Simulation summary

DFT-r2SCAN gives CoGe2Zr6 in #189 (remark: metallic, and in good metals electrons carry most of the heat) a ratio of bulk to shear moduli (K/G) of 2.34, a longitudinal sound velocity of 5.22 km s⁻¹, a transverse acoustic velocity of 2.72 km s⁻¹, an average elastic wave velocity v_m of 3.04 km s⁻¹, a Debye temperature T_D of 336 K and a minimum phonon thermal conductivity of 0.82 W/mK.